Computed values

PBEsol ΔSCF on r2SCAN+rVV10 geometries predicts that a C atom (in a molecule with no bond to the surface; bonded to 2 H and 2 C; one of 2 alike) of intact adsorbed Ru(EtCp)2 on hydroxylated (0001) surface of α-Al2O3 with a bridging OH density of 15.3 nm⁻² (adsorption density 0.73 nm⁻²) (remark: its lab check passed, but had no case like this) has a core-level C 1s binding energy (from the vacuum level of the adsorbate-free surface, calibrated to one measured line) of 289.71 eV. PBEsol ΔSCF on r2SCAN+rVV10 geometries predicts that a C atom (in C5H5; bonded to 2 C, and to Si of the surface) of reacted MgCp2 (turned into C10H10ClMg (with Cl from the slab, on Cl and Si)) on Si0.5Ge0.5(100)-(2×1) slab whose dimer atoms each carry one Cl (adsorption density 0.82 nm⁻²) (remark: its lab check passed, but had no case like this; one random arrangement of the alloy; other products may be lower; less sure, as electrons probably drifted into a level that the hole pulls down) has a core-level C 1s binding energy (from the vacuum level of the adsorbate-free surface, calibrated to one measured line) of 289.35 eV. PBEsol ΔSCF on r2SCAN+rVV10 geometries gives a C atom (bonded to 3 H and Ga; one of 2 alike) of intact adsorbed GaMe2(OiPr) on α-cristobalite SiO2(101) slab with single (Q3) silanols at a coverage of 4.9 nm⁻² (adsorption density 0.61 nm⁻²) (remark: its lab check passed, but had no case like this) a core-level C 1s binding energy (from the vacuum level of the adsorbate-free surface, calibrated to one measured line) of 289.32 eV. PBEsol ΔSCF on r2SCAN+rVV10 geometries gives a C atom (in C8H20N2OTa; bonded to 3 H and C; C-C 1.53 Å; one of 3 alike) of the adsorbed product of the step O-Ta(NtBu)(NEt2)2* + H2O → O-Ta(NtBu)(NEt2)(OH)* + HNEt2 (earlier: Ta(NtBu)(NEt2)3 binds at O-H and loses NEt2 as HNEt2) on surface-hydroxylated m-HfO2(-111) (2.3 OH_t and 2.3 OH_br per nm²) (adsorption density 0.76 nm⁻²) (remark: its lab check passed, but had no case like this; the product may have lower forms) a core-level C 1s binding energy (from the vacuum level of the adsorbate-free surface, calibrated to one measured line) of 289.49 eV. PBEsol ΔSCF on r2SCAN+rVV10 geometries gives a C atom (in C5H4F3O2, which has no bond to the surface; bonded to 3 F and C) of reacted trifluoroacetylacetone (enol) (split into C5H4F3O2 (with no bond to the surface) and H (on N)) on (0001) face of beta-Si3N4 bearing 6.0 NH2 and 6.0 NH species per square nanometre (adsorption density 0.67 nm⁻²) (remark: its lab check passed, but had no case like this; other products may be lower; less sure, as electrons probably drifted into a level that the hole pulls down) a core-level C 1s binding energy (from the vacuum level of the adsorbate-free surface, calibrated to one measured line) of 295.85 eV. RPBE ΔSCF on r2SCAN+rVV10 geometries predicts that a C atom (bonded to 2 H, N and C; one of 4 alike) of intact adsorbed SiH2(NEt2)2 on clean Cu(111) (adsorption density 0.67 nm⁻²) (remark: its lab check passed, but had no case like this) has a core-level C 1s binding energy (from the Fermi level, calibrated to one measured line) of 285.92 eV. r2SCAN ΔSCF on r2SCAN+rVV10 geometries gives a C atom (bonded to 2 C and N) of intact adsorbed aniline on AlN(0001) with a 3:4 ratio of adsorbed F to top-layer Al (adsorption density 1.00 nm⁻²) (remark: its lab check passed, but had no case like this; the slab has an unscreened polarization field; the slab's own field lowers the top's lines by roughly 0.55 eV against the substrate's; a bond of the surface opens) a core-level C 1s binding energy (from the vacuum level of the adsorbate-free surface, calibrated to one measured line) of 292.73 eV. RPBE ΔSCF on r2SCAN+rVV10 geometries predicts that a C atom (in a molecule with no bond to the surface; bonded to 3 H and Si; one of 3 alike) of intact adsorbed trimethyl(pyrrolidino)silane on Ru(0001), with a full layer of H in fcc hollows (coverage 0.99 per nm²) (remark: its lab check passed, but had no case like this; the hole is probably overscreened in this small cell) has a core-level C 1s binding energy (from the Fermi level, calibrated to one measured line) of 283.84 eV.